PBEsol on rescaled r²SCAN geometries predicts that a free-standing (100) slab, 0.51 nm thick, of cubic ScAl in Pm-3m (3 atomic layers, both faces Al-terminated, 300 K, current along [010]) (remark: not checked against measurements) has a ballistic conductance per width (Fermi level shifted by -0.2 eV) of 5.78 G₀/nm, a ballistic conductance per width (Fermi level shifted by -0.1 eV) of 5.13 G₀/nm, a ballistic conductance per width (Fermi level shifted by +0.1 eV) of 3.64 G₀/nm and a ballistic conductance per width (Fermi level shifted by +0.2 eV) of 3.25 G₀/nm.

DFT-r2SCAN predicts that an O atom (bonded to 2 In, 1 Ga and 1 Zn; 2.89 Å from the defect) at interstitial H (charge -1; as H on metal; nearest metals Zn at 1.6 Å, In at 1.9 Å, Zn at 2.5 Å, Ga at 3.5 Å and Ga at 3.5 Å) in amorphous form of InGaZnO4 (remark: such values missed their lab check; a learned potential made the glass; usually not the lowest form at this charge) has a quadrupole coupling C_Q of ¹⁷O of 2.76 MHz and a field-gradient asymmetry η of 0.05.

r²SCAN+rVV10 predicts that single-layer α-In2Se3-structured Al2Se2Te with atomic planes Se/Al/Se/Al/Te from the bottom up (the polar form is the one with its fourfold metal below, in a form with the polarity reversed, on its own relaxed lattice) (remark: not checked against measurements) has an energy relative to the polar form of 84.01 meV per 5-atom cell.

HSE06 ΔSCF on r²SCAN+rVV10 geometries gives a surface N atom (bonded to 3 Si; 2.0 Å below the adsorbate-free surface's top heavy atom; one of 2 alike) beside reacted SiCl4 (split into Cl2Si (on N) and 2 × Cl (on Si)) on adsorbate-free β-Si3N4(10-10) (coverage 0.76 per nm²) (remark: its lab check passed, but had no case like this; other products may be lower) a core-level N 1s binding energy (from the vacuum level of the adsorbate-free surface, calibrated to one measured line) of 403.50 eV and a core-level N 1s binding-energy shift (relative to the substrate's own line) of -0.09 eV.

B3LYP-D4/C-PCM predicts that the first intermediate in the aqueous cleavage of the Si-O bond of Si(CF3)(OH)2-OSiH3 (a cluster model of a low-k film or a silane's monolayer) by water (helped by H3PO4) (3 further explicit waters, etchant at 1 mol/L, associative path; at this point: adduct) has a Si-O distance (bond to the leaving group) of 1.629 Å.

DFT-r2SCAN predicts that an In atom (bonded to 5 O; 3.82 Å from the defect) at an O vacancy (charge +2; the missing O was bonded to 3 Ga; nearest metals Ga at 1.7 Å, Ga at 2.3 Å, Ga at 2.3 Å, Ga at 3.4 Å and Ga at 3.6 Å) in non-crystalline In–Ga–Zn oxide with [In]:[Ga]:[Zn] = 1:4:1 (remark: such values missed their lab check, which had only other elements; a learned potential made the glass) has a quadrupole coupling C_Q of ¹¹⁵In of -349 MHz and a field-gradient asymmetry η of 0.75.

DFT-HSE06 gives Ir at the Al position in wurtzite aluminium nitride (charge +1, spin 1/2, about C1 symmetry, nucleus: Al with 4 N at 1.87 to 1.88 Å, 3.25 Å from the atom with the most spin) (remark: the isotropic part lacks core polarization) an isotropic ²⁷Al hyperfine coupling a of 17.9 MHz and an axial ²⁷Al hyperfine coupling b (A∥ = a + 2b) of 2.07 MHz.

RPBE//rev-vdW-DF2 predicts that N2O adsorbed on Mo(110) with a precoverage of 1.7 C6H6 nm⁻² (1.75 nm² cell) (remark: the same calculation in rev-vdW-DF2 missed its lab check on clean surfaces; an adsorbed state may be short-lived; it may split as it lands) has an adsorption energy (negative if bound) of -1.73 eV.